Computed values

## ZrN (Fm-3m), in uniaxial strain normal to (100), lateral lattice held
RPBE results
true tensile stress at 1.2% strain: 5.43 GPa
true tensile stress at 3% strain: 12.3 GPa
true tensile stress at 6% strain: 20.7 GPa
true tensile stress at 9% strain: 26.0 GPa

## BAs (F-43m), under a constant hydrostatic pressure of 4 GPa, in tension along [111], other stresses relaxed, stress and strain counted from the hydrostatic state
r²SCAN results
true tensile stress at 1% strain: 3.61 GPa
true tensile stress at 2.5% strain: 8.66 GPa
true tensile stress at 5% strain: 16.3 GPa
true tensile stress at 7.5% strain: 22.6 GPa
true tensile stress at 10% strain: 27.5 GPa
true tensile stress at 12.5% strain: 31.0 GPa